First-principles data

Task: estimate the PBEsol ΔSCF on r²SCAN+rVV10 geometries result for a surface Ti atom (bonded to 5 N, and to C of the adsorbate; 0.1 Å above the adsorbate-free surface's top heavy atom) beside the adsorbed product of the step ZnEt2 → ZnEt* + Et* on clean (100)-oriented TiN surface (surface concentration Γ = 0.86 nm⁻²) (remark: its lab check passed, but had no case like this; the product may have lower forms).
Answer: core-level Ti 2p3/2 binding-energy shift (relative to the substrate's own line) 0.23 eV

Task: estimate the PBEsol ΔSCF on r²SCAN+rVV10 geometries result for a Ti atom (in C2H7O3Ti; bonded to 3 O, and to 2 O of the surface) of the adsorbed product of the step O-Ti(OMe)3* + H2O → O-Ti(OH)(OMe)2* + MeOH (earlier: Ti(OMe)4 monomer binds at O-H and loses OMe as MeOH) on hydroxylated anatase TiO2(001), with 4.7 terminal OH per nm² (coverage 0.78 per nm²) (remark: its lab check passed, but had no case like this; the real surface's full reconstruction is left out; the product may have lower forms; less sure for a transition metal in a compound).
Answer: core-level Ti 2p3/2 binding-energy shift (relative to the substrate's own line) -0.35 eV

Q: What does r²SCAN ΔSCF on r²SCAN+rVV10 geometries give for a surface Ti atom (bonded to 8 Si, and to F of the adsorbate; level with the adsorbate-free surface's top heavy atom) beside intact adsorbed SiF2 on bare C54-TiSi2(001) (coverage 0.64 per nm²) (remark: its lab check passed, but had no case like this; the thin slab distorts; the surface is metastable, as it has a lower form; a bond of the surface opens)?
A: The core-level Ti 2p3/2 binding-energy shift (relative to the substrate's own line) is 0.68 eV, the initial-state part of the Ti 2p3/2 shift (relative to the substrate's own line) is 1.08 eV and the final-state (screening) part of the Ti 2p3/2 shift (relative to the substrate's own line) is -0.40 eV.